Computed values

Cu in Fm-3m, complex of two silicon atoms replacing two copper atoms, 108-site supercell, 2.72 Å apart, on lattice sites 2.53 Å apart, sharing 4 host neighbours by PBEsol on rescaled r2SCAN geometries (remark: the same calculation in r2SCAN missed its lab check on indium's pairs in Cu and Ag) → pair binding energy (positive when binding is favorable) -0.209 eV